Computed values

We ran HSE06 ΔSCF on r²SCAN geometries on a pair made of a Ca-for-Hf substitution and a W-for-Hf substitution (Ca_Hf–W_Hf) in baddeleyite-type hafnium oxide (charge 0, atom: O with 1 W at 1.83 Å, 1 Hf at 2.19 Å and 1 Ca at 2.42 Å, 1.8 Å from the defect) (remark: such values missed their lab check) and found that its O 1s core-level shift relative to the same site in the perfect crystal is 0.71 eV and its O 1s XPS chemical shift vs. the mean of all oxygen sites in the defect-free crystal is 0.45 eV.
We ran rev-vdW-DF2 on the band of the Si-O stretch of O bonded to Al and Si (mixed with the Al-O stretch of O bonded to Al and Si; one mode per cell) at the reacting site after the step O-SiMe3* + AlMe3 → O-AlMe2* + SiMe4 (earlier: SiMe3(NMe2) binds at O-H and loses NMe2 as HNMe2) on (101) surface of α-cristobalite SiO2 with 4.9 Q³ silanols/nm² (1.6 nm² cell) (remark: not checked against measurements; the product may have lower forms) and found that its out-of-plane IR intensity per cell is 180 km/mol.
We ran r²SCAN on HSE06 geometries on a W-for-Al substitution (W_Al) in wurtzite aluminum nitride (charge -1, spin 2, about Cs symmetry, nucleus: N with 3 Al at 1.85 to 1.87 Å and 1 W at 2.09 Å, 2.09 Å from the atom with the most spin) (remark: sensitive to the k-mesh; in a test radical the isotropic part was over 25% off the all-electron value) and found that its ¹⁴N Fermi contact hyperfine constant is 1.57 MHz and its ¹⁴N dipolar HFCC A_dip (A∥ = A_iso + 2A_dip) is -0.81 MHz.
We ran DFT (r2SCAN) on interstitial helium atom at a pure-edge Lomer dislocation in silicon (Fd-3m) (Burgers vector 1/2⟨110⟩, line along ⟨110⟩, glide plane (001), core structure: 5/7 ring, one defect per 15.4 Å of line) (remark: this method missed its lab check; the crystal between the cell's cores is strongly sheared) and found that its segregation energy to the dislocation with E_F at VBM + 0.21 eV, sign chosen so that positive means attraction is 0.70 eV and its segregation energy to the dislocation with E_F at VBM + 0.54 eV, sign chosen so that positive means attraction is 0.70 eV.